First-principles data

DFT-r2SCAN run on Li8Ba3Sr3Si4N12 (P2) finished: r2SCAN-calculated ε_inf = 5.03
DFT-r2SCAN run on LuAu3O6 (C2/m) finished: r2SCAN-calculated ε_inf = 6.44
DFT-r2SCAN run on Pb2BeSi2O7 (P42/mnm) finished: r2SCAN-calculated ε_inf = 3.88
DFT-r2SCAN run on tetragonal niobyl phosphate finished: r2SCAN-calculated ε_inf = 3.81
DFT-r2SCAN run on BiAl3Te6 (P-31m) finished: r2SCAN-calculated ε_inf = 9.64
DFT-r2SCAN run on lutetium hafnate (C2/m) finished: r2SCAN-calculated ε_inf = 3.49
DFT-r2SCAN run on Zn3BeTe4 (R3m) finished: r2SCAN-calculated ε_inf = 7.50
DFT-r2SCAN run on Mg3Hg4Cd8SnS16 (Pm) finished: r2SCAN-calculated ε_inf = 5.94
DFT-r2SCAN run on dysprosia (Ia-3) finished: r2SCAN-calculated ε_inf = 3.80; vs expt.: Dy2O3 (Ia-3): electronic permittivity = 3.42 (optical region, evaporated thin film)
DFT-r2SCAN run on LaRhSe3 (Pnma) finished: r2SCAN-calculated ε_inf = 16.47
DFT-r2SCAN run on GaAlF6 (R-3) finished: r2SCAN-calculated ε_inf = 2.07
DFT-r2SCAN run on zinc tin nitride (P-4m2) finished: r2SCAN-calculated ε_inf = 8.47